Simulation summary

When tetragonal Ba₆SiGeO₁₀ in I-42m is calculated with MACE-MPA-0 (machine-learned potential), the shear modulus (Hill average) is 34.06 GPa, the Young's modulus (Hill average) is 88.51 GPa, the highest zone-centre vibration of the computed cell is 849.2 cm⁻¹, the energy of mixing from Ba3GeO5 and Ba3SiO5 in the I4/mcm structure is 1.612 meV/atom, the Poisson's ratio (Hill average) is 0.299 and the longitudinal speed of sound in a polycrystal is 4.607 km/s.
When trigonal SrInAs in P3m1 is calculated with BLYP+D3, the shear modulus (Hill average) is 18.84 GPa, the Young's modulus (Hill average) is 48.01 GPa, the elastic constant C11 is 60.72 GPa and the elastic constant C12 is 20.82 GPa.
We ran MACE-MPA-0 (machine-learned potential) on orthorhombic YCo₃Ni₂ in Cmmm and found that its shear modulus (Hill average) is 60.30 GPa, its Young's modulus (Hill average) is 158.5 GPa, its highest zone-centre vibration of the computed cell is 269.2 cm⁻¹, its Poisson's ratio (Hill average) is 0.314, its longitudinal speed of sound in a polycrystal is 5.385 km/s and its transverse speed of sound in a polycrystal is 2.804 km/s.
When In3Al2GaZn3O12 in Cm is calculated with SevenNet-l3i5 (machine-learned potential), the shear modulus (Hill average) is 57.89 GPa, the Young's modulus (Hill average) is 154.9 GPa, the highest zone-centre vibration of the computed cell is 628.7 cm⁻¹ and the energy of mixing from InGaZnO4 and InAlZnO4 in the R3m structure is -0.950 meV/atom.
When cubic Hg₄Te₃S in P-43m is calculated with Stillinger-Weber (force field), the shear modulus (Hill average) is 15.90 GPa, the Young's modulus (Hill average) is 42.90 GPa, the highest zone-centre vibration of the computed cell is 321.1 cm⁻¹, the energy of mixing from HgTe and HgS in the F-43m structure is 15.33 meV/atom, the Poisson's ratio (Hill average) is 0.349 and the longitudinal speed of sound in a polycrystal is 2.915 km/s.
When monoclinic Rb₂KNaS₆ in Cm is calculated with MACE-MPA-0+D3(BJ) (machine-learned potential), the shear modulus (Hill average) is 8.51 GPa, the Young's modulus (Hill average) is 22.43 GPa, the highest zone-centre vibration of the computed cell is 459.6 cm⁻¹, the Poisson's ratio (Hill average) is 0.319, the longitudinal speed of sound in a polycrystal is 3.510 km/s and the transverse speed of sound in a polycrystal is 1.811 km/s.
We ran PET-OMat-S (machine-learned potential) on monoclinic Ta₅MoC₆ in C2/m and found that its shear modulus (Hill average) is 182.9 GPa, its Young's modulus (Hill average) is 460.0 GPa, its Poisson's ratio (Hill average) is 0.257, its longitudinal speed of sound in a polycrystal is 6.471 km/s, its transverse speed of sound in a polycrystal is 3.699 km/s and its elastic Debye temperature is 548.5 K.
When HfZrN2 in P4/mmm is calculated with PET-MAD-S 1.6 (machine-learned potential), the shear modulus (Hill average) is 129.2 GPa, the Young's modulus (Hill average) is 323.8 GPa, the elastic constant C11 is 378.4 GPa, the elastic constant C12 is 198.8 GPa, the elastic constant C13 is 76.29 GPa and the elastic constant C33 is 506.6 GPa.